Calculated properties

With DFT-r2SCAN, we obtain for orthorhombic CdTiN₂ (Pna2₁) a shear modulus of 47 GPa and a Young's modulus (Y) of 128 GPa.
With r2SCAN+rVV10, we obtain for triclinic Cs₁₀CrO₅(N₃)₅F (P1) a shear modulus of 5 GPa and a Young's modulus (Y) of 14 GPa.
Calculations on monoclinic Cs₂CeF₆ (C2/c) with r2SCAN+rVV10 yield a shear modulus of 16.5 GPa and a Young's modulus (Y) of 43.5 GPa.
With r2SCAN+U, we obtain for monoclinic Ru₃O₈ (P2₁/c) a shear modulus of 94 GPa and a Young's modulus (Y) of 228 GPa.